Computed values

scalar-relativistic LDA predicts that an isolated pair of neutral Br and Xe atoms (lowest electronic state found, relative to the separate atoms) (remark: not checked against measurements) has a V(r = 2.2 Å) of 2.248 eV, a V(r = 2.4 Å) of 0.602 eV, a V(r = 2.6 Å) of -0.134 eV, a V(r = 2.8 Å) of -0.404 eV and a V(r = 3 Å) of -0.452 eV.
scalar-relativistic Hartree-Fock predicts that the isolated neutral Kr–Cs diatomic system (lowest potential curve found, separated-atom asymptote set to zero) (remark: not checked against measurements) has a V(r = 0.3 Å) of 11445.4 eV, a V(r = 0.35 Å) of 7822.8 eV, a V(r = 0.4 Å) of 5380.8 eV, a V(r = 0.45 Å) of 3829.4 eV, a V(r = 0.5 Å) of 2828.1 eV and a V(r = 0.6 Å) of 1655.4 eV.